First-principles data

formula  symmetry  system  functional  remark  result
CdZnSn2As4  I-4  selenium dopant on an arsenic site  a hydrogen-like model (on r2SCAN's band mass)  a hydrogen-like estimate  HSE06 donor ionization energy 0.00 eV; HSE06 depth of the defect's deepest level from the nearer band edge 0.00 eV
CsNa2AuS2  Pnnm  gallium dopant on a sodium site  the study of a defect in HSE06 (with r2SCAN+rVV10's lattice and size correction)  -  HSE06 donor ionization energy 1.76 eV; HSE06 depth of the defect's deepest level from the nearer band edge 1.42 eV
Ge4SeS3  P-1  Ir on Ge's site  the study of a defect in HSE06 (with r2SCAN+rVV10's lattice and size correction)  -  HSE06 donor ionization energy 0.91 eV; HSE06 defect acceptor level above the VBM 0.77 eV; HSE06 depth of the defect's deepest level from the nearer band edge 0.77 eV
Mg2Si2As3P  C2  rhodium dopant on a silicon site  the study of a defect in HSE06 (with r2SCAN's lattice and size correction)  -  HSE06 donor ionization energy 1.18 eV; HSE06 defect acceptor level above the VBM 1.13 eV; HSE06 depth of the defect's deepest level from the nearer band edge 0.70 eV
SrSn2O3  Pcca  gallium dopant on a tin site  the study of a defect in HSE06 (with r2SCAN+rVV10's lattice and size correction)  -  HSE06 donor ionization energy 1.67 eV; HSE06 defect acceptor level above the VBM 1.91 eV; HSE06 depth of the defect's deepest level from the nearer band edge 1.10 eV
barium metatantalate  P-31m  actinium dopant on a barium site  the study of a defect in HSE06 (with r2SCAN's lattice and size correction)  -  HSE06 donor ionization energy 1.03 eV; HSE06 defect acceptor level above the VBM 4.94 eV; HSE06 depth of the defect's deepest level from the nearer band edge 1.03 eV
LaAl3O6  C2/c  antimony dopant on an aluminum site  the study of a defect in HSE06 (with r2SCAN's lattice and size correction)  -  HSE06 donor ionization energy 3.71 eV; HSE06 depth of the defect's deepest level from the nearer band edge 2.00 eV
β-tin monosulfide  -  chlorine interstitial defect  a hydrogen-like model (on r2SCAN+rVV10's band mass)  a hydrogen-like estimate  HSE06 donor ionization energy 0.00 eV; HSE06 depth of the defect's deepest level from the nearer band edge 0.00 eV
rock-salt CaO  Fm-3m  Zr on Ca's site  the study of a defect in HSE06 (with r2SCAN's lattice and size correction)  -  HSE06 donor ionization energy 0.39 eV; HSE06 defect acceptor level above the VBM 5.09 eV; HSE06 depth of the defect's deepest level from the nearer band edge 0.60 eV
monoclinic HfO2  P21/c  Ta on Hf's site  the study of a defect in HSE06 (with r2SCAN's lattice and size correction)  -  HSE06 donor ionization energy 1.26 eV; HSE06 defect acceptor level above the VBM 5.07 eV; HSE06 depth of the defect's deepest level from the nearer band edge 1.26 eV
Ag2CdSiS4  I-42m  chromium dopant on a silver site  the study of a defect in HSE06 (with r2SCAN's lattice and size correction)  -  HSE06 donor ionization energy 0.83 eV; HSE06 depth of the defect's deepest level from the nearer band edge 0.83 eV
Bi3SbTe6  P21/m  lanthanum dopant on an antimony site  the study of a defect in HSE06 (with r2SCAN+rVV10's lattice and size correction)  -  HSE06 donor ionization energy 0.74 eV; HSE06 depth of the defect's deepest level from the nearer band edge 0.22 eV
Cd4ZnTe5  R3m  antimony dopant on a tellurium site  the study of a defect in HSE06 (with r2SCAN+rVV10's lattice and size correction)  -  HSE06 donor ionization energy 1.57 eV; HSE06 defect acceptor level above the VBM 0.39 eV; HSE06 depth of the defect's deepest level from the nearer band edge 0.39 eV
Ga3AlN4  Pm  Ge on Ga's site  a hydrogen-like model (on r2SCAN's band mass)  a hydrogen-like estimate  HSE06 donor ionization energy 0.04 eV; HSE06 depth of the defect's deepest level from the nearer band edge 0.04 eV
ZrO2  Pca21  Tc on Zr's site  the study of a defect in HSE06 (with r2SCAN's lattice and size correction)  -  HSE06 donor ionization energy 3.49 eV; HSE06 defect acceptor level above the VBM 3.82 eV; HSE06 depth of the defect's deepest level from the nearer band edge 2.02 eV
BeZnSi2P4  I-4  nitrogen dopant on a silicon site  the study of a defect in HSE06 (with r2SCAN's lattice and size correction)  -  HSE06 donor ionization energy 1.42 eV; HSE06 defect acceptor level above the VBM 1.13 eV; HSE06 depth of the defect's deepest level from the nearer band edge 0.83 eV